Simulation summary

rev-vdW-DF2 gives SiH₂Cl₂* → SiH₂Cl* + Cl* on CsCl-type RuSi(110), Ru/Si termination, 6.2 CO per nm² precoverage (0.97 nm² cell) a Si-Cl bond length in the transition state (breaking bond) of 2.45 Å, a ν_imag of the transition state (magnitude, slab frozen) of 139 1/cm, a q_ads(TS), net Bader charge of -0.26 e and a ZPE(TS) − ZPE(reactant state) of -0.01 eV.